Compound & Case & Theory & Remark & Result \\
\hline
4H-SiC & complex formed by substitutional germanium on the silicon site and a carbon vacancy (Ge$_{Si}$–V$_{C}$), hk pair with h on the Si sublattice and k on the C sublattice, net magnetic moment 1 μB when the charge is +1 and 0 μB when it is 0 & DD-r2SCAN & a lower electronic state was found; such values missed their lab check & emission FWHM at 0 K for electron capture in charge state +1 0.39 eV; 0 K emission peak width (FWHM) for capture of a VBM hole by the 0 charge state 0.42 eV \\
BSG dielectric containing four boron atoms per 15 silicon atoms (represented by Si$_{30}$B$_8$O$_{72}$) & one He atom & rev-vdW-DF2 on r2SCAN+rVV10 geometries & not checked against measurements; the glass is a bond-switching model & activation energy for permeation, from the gas phase to the top of the easiest path through the glass (median of 5 cells) 0.27 eV; activation energy for diffusion, from the most stable site to the top of the easiest path through the glass (median of 5 cells) 0.30 eV \\